DFT results

Calculations on the reaction B2H6(g) → BH3* + BH3(g) (dissociative adsorption; one BH3 stays on the Si atom) at the two atoms of one dimer (bare Si and bare Ge) on H-terminated Si(001)-(2×1) except at the reaction site (in-plane supercell area 2.36 nm²) with rev-vdW-DF2//r²SCAN+rVV10 (remark: r2SCAN+rVV10 missed its lab check on barriers; a lower path may exist; no saddle was found) yield an activation barrier relative to the adsorbed state of 1.08 eV and an Ea,overall incl. desorption (largest energy increase from any state to a later one) of 1.08 eV.

Calculations on the reaction MoCp2H2 → MoH(C5H5)2* + H* (MoCp2H2 = bis(cyclopentadienyl)dihydridomolybdenum) on amorphous TiO2 with 4.1 OH per nm² (1.46 nm² cell) with HSE06-D3(BJ)//r²SCAN+rVV10 (remark: r2SCAN+rVV10 missed its lab check on barriers; one patch of a glass that a learned potential made) yield an activation energy from the adsorbed state of 2.02 eV and an apparent barrier (transition state vs. separated reactants) of 0.43 eV.

Calculations on the reaction SiH3CH3(g) → SiH2CH3* + H* (dissociative adsorption) at the two atoms of one dimer (bare Si and bare Si) on clean Si(001)-(2×1) surface with one Sn substituted just below the reaction site (in-plane supercell area 2.36 nm²) with RPBE//r²SCAN+rVV10 (remark: r2SCAN+rVV10 missed its lab check on barriers) yield an activation barrier relative to the adsorbed state of 0.20 eV, an apparent activation energy (TS relative to the separated reactants) of 0.28 eV, a backward reaction barrier of 1.91 eV and an effective energy barrier (largest climb from any state to any later state on the path) of 0.28 eV.

Calculations on the etch step *Hf + *OH + HCl(g) → *Hf-Cl + H2O(g) (HCl turning OH into H2O) on aminated monoclinic HfO2(001), with 3.8 bridging NH2 and 3.8 bridging OH per nm² (1.06 nm² cell) with HSE06-D3(BJ)//r²SCAN+rVV10 (remark: not checked against measurements; the surface is metastable, as it has a lower form) yield an activation barrier relative to the adsorbed state of 0.12 eV and an energy of the transition state relative to the isolated reactants of -0.20 eV.

With ωB97M-V//r²SCAN+rVV10, we obtain for the reaction C3H7Cl2Si* + H* → C3H8 + Cl2Si* at a full inhibitor layer of trichloro(propyl)silane (bound by Si(nPr)Cl3 + H* → SiC3H7Cl2* + HCl; 2.7 per nm²) on amorphous Al2O3 with 7.2 OH per nm² (1.11 nm² cell) (remark: r2SCAN+rVV10 missed its lab check on layers' densities and losses; a lower path may exist; one patch of a glass that a learned potential made; the saddle may be that of another motion; the slab has a lower form) a ΔE‡ of 2.42 eV.

With rev-vdW-DF2//r²SCAN+rVV10, we obtain for the reaction SiH2Cl* → SiH* + HCl(g) (elimination from an adsorbed fragment; the group's Cl leaves with one of its own H atoms) at two bonded surface atoms (Si-SiH2Cl and Si-H) on otherwise H-terminated Si(110) (in-plane supercell area 1.25 nm²) (remark: not checked against measurements) an E_act of 2.49 eV, a reverse barrier from the adsorbed products of 0.03 eV and an Ea,overall incl. desorption (largest energy increase from any state to a later one) of 2.73 eV.

With optB88-vdW//r²SCAN+rVV10, we obtain for the reaction Hacac → acac* + H* (by O-H scission, opening one of the surface's Si-O bonds; Hacac = acetylacetone (enol)) on SiOCH, modeled as methylated amorphous SiO2 with 2.8 Si-CH3 and 1.4 OH per nm² (in-plane cell area 1.45 nm²) (remark: r2SCAN+rVV10 missed its lab check on barriers; a lower path may exist; one patch of a glass that a learned potential made; the slab may have a lower form) an activation energy from the adsorbed state of 1.73 eV and an apparent barrier (transition state vs. separated reactants) of 0.72 eV.

With r²SCAN+rVV10, we obtain for the reaction CH3* + H* → CH4(g) (recombinative desorption) at two neighbouring top atoms (Al-CH3 and Ga-H) on H-precovered GaN(0001), reaction site excepted (θ(H) = 3/4, in-plane cell area 1.05 nm²) (remark: this method missed its lab check on barriers) an E_act of 2.23 eV.